Crystal & Symmetry & Case & Method & Remark & Specific surface energy [J/m2] \\
\hline
TiMo3Ga2C2 & P3m1, no. 156 & (11-20) face, film 4.5 angstroms in thickness & r²SCAN & - & 2.40 \\
W2Mo13 & P-1, no. 2 & (100) face, film 10.2 angstroms in thickness & r²SCAN & - & 3.36 \\
Sc3SiSe2 & Immm, no. 71 & (100) face, film 7.6 angstroms in thickness & PBEsol & - & 1.29 \\
Sc3SeS2 & Immm, no. 71 & (001) face, film 11.1 angstroms in thickness & SevenNet-0 (machine-learned potential) & - & 0.96 \\
GaAl2PAs2 & Immm, no. 71 & (001) face, film 11.3 angstroms in thickness & PET-OMAD-S (machine-learned potential) & - & 0.78 \\
YbPtSb & F-43m, no. 216 & (110) face, film 11.5 angstroms in thickness & HSE06 & doubtful: it includes the strain energy of another functional's geometry & 0.75 \\
VCu2 & P6/mmm, no. 191 & (10-10) face, film 14.3 angstroms in thickness & HSE06 & doubtful: it includes the strain energy of another functional's geometry & 2.39 \\
TaPt & P4/mmm & (110) surface, 13.8 Å film & MACE-MPA-0 (machine-learned potential) & - & 2.43 \\
Sr2AgBi & Fm-3m, no. 225 & (110) face, film 11.2 angstroms in thickness & optB86b-vdW & doubtful: it includes the strain energy of another functional's geometry & 0.64 \\
WCrO4 & Cmmm, no. 65 & (010) face, film 10.0 angstroms in thickness & SevenNet-l3i5 (machine-learned potential) & not the ground state & 0.72 \\
MgCd3SeTe3 & P3m1, no. 156 & (11-20) face, film 9.0 angstroms in thickness & LDA & doubtful: it includes the strain energy of another functional's geometry & 0.36 \\
MgZr3Co2 & P4/mmm, no. 123 & (101) face, film 5.9 angstroms in thickness & PBEsol & - & 1.83 \\
MnCo & Pmma, no. 51 & (100) face, film 7.8 angstroms in thickness & LDA & doubtful: it includes the strain energy of another functional's geometry & 3.46 \\
Pd3S2 & R32, no. 155 & (0001) face, film 10.3 angstroms in thickness & optB88-vdW & doubtful: it includes the strain energy of another functional's geometry & 0.89 \\
Y2IrIn & P4/mmm, no. 123 & (110) face, film 7.3 angstroms in thickness & SevenNet-0 (machine-learned potential) & - & 0.90 \\
Mg2Ag3In & P-3m1 & (10-10) surface, 16.2 Å film & rVV10 & doubtful: it includes the strain energy of another functional's geometry & 0.98 \\
Cu2FeAlO4 & P-3m1, no. 164 & (11-20) face, film 5.6 angstroms in thickness & HSE06 & doubtful: it includes the strain energy of another functional's geometry & 0.95 \\
CaMgPt2Al & I-4m2, no. 119 & (100) face, film 10.2 angstroms in thickness & r2SCAN+D3(BJ) & doubtful: it includes the strain energy of another functional's geometry & 1.40 \\
MnAlSi & P4/nmm, no. 129 & (100) face, film 9.5 angstroms in thickness & MS-B86bl & doubtful: it includes the strain energy of another functional's geometry & 1.84 \\
Zr4RhGe & I422, no. 97 & (100) face, film 9.8 angstroms in thickness & HSE06 & doubtful: it includes the strain energy of another functional's geometry & 2.07 \\
Ba2Zn2PAsO & Cm, no. 8 & (010) face, film 4.0 angstroms in thickness & GAM & doubtful: it includes the strain energy of another functional's geometry & 0.61 \\
Hg3SeTe2 & I-4m2 & (100) surface, 6.8 Å film & PBEsol+D3 & doubtful: it includes the strain energy of another functional's geometry & 0.33 \\
AgCuAl3 & P-3m1, no. 164 & (11-20) face, film 8.4 angstroms in thickness & SevenNet-l3i5 (machine-learned potential) & - & 0.86 \\
chalcopyrite BeGeN2 & - & (110) face, film 7.4 angstroms in thickness & OFR2 & doubtful: it includes the strain energy of another functional's geometry & 2.32 \\
GdRuO4 & P21/c & (001) surface, 3.6 Å film & PBEsol & not the ground state & 0.96 \\
Pb2SSe & I41/amd, no. 141 & (110) face, film 6.4 angstroms in thickness & PET-MAD-S 1.6 (machine-learned potential) & - & 0.62 \\
Pb4SnTe5 & Immm, no. 71 & (100) face, film 9.1 angstroms in thickness & r²SCAN & - & 0.23 \\
U2Pd2Sn & P4/mbm, no. 127 & (100) face, film 3.7 angstroms in thickness & PET-OMat-S (machine-learned potential) & - & 1.22 \\
Ti3GaAl2 & C2/m, no. 12 & (100) face, film 16.9 angstroms in thickness & r²SCAN & - & 2.27 \\
Cd4ZnSeTe4 & I-4m2, no. 119 & (100) face, film 4.5 angstroms in thickness & PBEsol & - & 0.25 \\
holmium dodecaboride & Fm-3m, no. 225 & (001) face, film 3.7 angstroms in thickness & PBEsol & - & 3.76 \\
Pd2Te3 & R-3m, no. 166 & (11-20) face, film 6.0 angstroms in thickness & optB88-vdW & doubtful: it includes the strain energy of another functional's geometry & 0.72 \\